{"formula": "CaPd2Al2", "sg": "I4/mmm", "xc": "DFT (r2SCAN)", "resistivity–mean free path product along the worst axis [×10⁻¹⁶ Ω m²]": 21.4}